Computed values

1. one Cu interstitial in carbon-doped oxide (SiCOH) with one in four bridges being CH2, charge q = +1, average of all cells: RPA on r²SCAN's orbitals (remark: not checked against measurements; the glass is a bond-switching model; from 1 of 3 cells) migration-barrier difference from r2SCAN for moving 10 Å out of the lowest-energy site 0.12 eV
2. potassium interstitial in amorphous AlN, charge q = +1, average of all cells: RPA on r²SCAN's orbitals (remark: not checked against measurements; a learned potential made the glass; a lower path may be missing; from 1 of 3 cells) migration-barrier difference from r2SCAN for moving 10 Å out of the lowest-energy site -0.07 eV
3. added sodium atom in amorphous SiO2 with OH/Si = 1/6, charge q = +1, average of all cells: RPA on r²SCAN's orbitals (remark: not checked against measurements; the glass is a bond-switching model; from 1 of 3 cells) migration-barrier difference from r2SCAN for moving 10 Å out of the lowest-energy site -0.05 eV
4. aluminum interstitial in amorphous Si4O5N2, charge q = +1, average of all cells: RPA on r²SCAN's orbitals (remark: not checked against measurements; a learned potential made the glass; a lower path may be missing; from 1 of 2 cells) migration-barrier difference from r2SCAN for moving 10 Å out of the lowest-energy site 0.03 eV